Simulation summary

At the r2SCAN level, Sr2GeO4 (space group Fddd) shows a ∂Eg/∂p of 51.2 meV/GPa, a computed dE_g/d ln V of -4.37 eV, a computed dE_g^dir/d ln V of -4.25 eV and a bulk modulus of 85.3 GPa.
According to r2SCAN, stillwellite-type SrBPO5 has a ∂Eg/∂p of 46.3 meV/GPa, a computed dE_g/d ln V of -4.54 eV, a computed dE_g^dir/d ln V of -4.54 eV and a bulk modulus of 98.0 GPa.
According to r2SCAN, Ca4SmO(BO3)3 (space group Cm) (remark: 4f levels left out) has a ∂Eg/∂p of 55.0 meV/GPa, a computed dE_g/d ln V of -5.89 eV, a computed dE_g^dir/d ln V of -5.89 eV and a bulk modulus of 107 GPa.
At the r2SCAN level, K2Y4Cu4Se9 (space group C2/m) shows a ∂Eg/∂p of -44.2 meV/GPa, a computed dE_g/d ln V of 2.20 eV, a computed dE_g^dir/d ln V of 1.67 eV and a bulk modulus of 49.8 GPa.
According to r2SCAN, olivine Mn2GeS4 has a ∂Eg/∂p of -49.6 meV/GPa, a computed dE_g/d ln V of 2.92 eV, a computed dE_g^dir/d ln V of 3.10 eV, a log-log slope of magnetic moment versus volume of 0.18 and a bulk modulus of 59.0 GPa.
According to r2SCAN+U, GaMoO4 (space group I4_1md) has a ∂Eg/∂p of -15.0 meV/GPa, a computed dE_g/d ln V of 3.31 eV, a log-log slope of magnetic moment versus volume of 0.51 and a bulk modulus of 221 GPa.
According to r2SCAN+rVV10, AlC3NH8Cl2 (space group P-1) has a ∂Eg/∂p of 88.4 meV/GPa, a computed dE_g/d ln V of -0.98 eV, a computed dE_g^dir/d ln V of -0.57 eV and a bulk modulus of 11.1 GPa.
At the r2SCAN level, La3YTi4O14 (space group R-3m) shows a ∂Eg/∂p of 13.4 meV/GPa, a computed dE_g/d ln V of -2.57 eV, a computed dE_g^dir/d ln V of -2.57 eV and a bulk modulus of 192 GPa.
According to r2SCAN, CuGa3As2Se2 (space group P-4m2) has a ∂Eg/∂p of 77.2 meV/GPa, a computed dE_g/d ln V of -5.46 eV, a computed dE_g^dir/d ln V of -5.46 eV and a bulk modulus of 70.7 GPa.
According to r2SCAN+U, NiCrO3 (space group P-1) has a ∂Eg/∂p of -7.7 meV/GPa, a computed dE_g/d ln V of 1.57 eV, a computed dE_g^dir/d ln V of 1.94 eV, a log-log slope of magnetic moment versus volume of 0.30 and a bulk modulus of 203 GPa.
According to r2SCAN+U, Cs2KMn3F12 (space group C2/c) has a ∂Eg/∂p of -57.4 meV/GPa, a computed dE_g/d ln V of 1.77 eV, a computed dE_g^dir/d ln V of 2.01 eV, a log-log slope of magnetic moment versus volume of 0.03 and a bulk modulus of 30.8 GPa.
According to r2SCAN, CaAgTeF (space group P4/nmm) has a ∂Eg/∂p of 65.2 meV/GPa, a computed dE_g/d ln V of -3.78 eV, a computed dE_g^dir/d ln V of -3.73 eV and a bulk modulus of 58.0 GPa.
According to r2SCAN+rVV10, BaO (space group P6_3/m) has a ∂Eg/∂p of -66.9 meV/GPa, a computed dE_g/d ln V of 2.19 eV, a computed dE_g^dir/d ln V of 1.30 eV and a bulk modulus of 32.7 GPa. In the lab, BaO (halite, Fm-3m) shows a bulk modulus of 66.2 GPa (298 K, isothermal, K' fixed at 5.7).
According to r2SCAN+rVV10, BaCaSiS4 (space group P2_1/m) has a ∂Eg/∂p of -33.2 meV/GPa, a computed dE_g/d ln V of 1.36 eV and a bulk modulus of 40.8 GPa.
At the r2SCAN level, Sn6SiO8 (space group P6_3mc) shows a ∂Eg/∂p of -89.2 meV/GPa, a computed dE_g/d ln V of 3.50 eV, a computed dE_g^dir/d ln V of 3.43 eV and a bulk modulus of 39.3 GPa.
At the r2SCAN level, YNbO2(TeO3)2 (space group Cmce) shows a ∂Eg/∂p of 26.6 meV/GPa, a computed dE_g/d ln V of -1.80 eV, a computed dE_g^dir/d ln V of -2.52 eV and a bulk modulus of 67.5 GPa.